First-principles data

crystal & case & functional & ΔQ (0/-1) [amu^½ Å] & largest shift in atomic position between the relaxed 0 and -1 charge states [Å] \\
\hline
ferroelectric orthorhombic HfO$_2$ & Ti atom occupying a Hf lattice site, μ$_{tot}$(q = 0) = 0 μB, μ$_{tot}$(q = -1) = 1 μB & HISS & 1.95 & 0.17 \\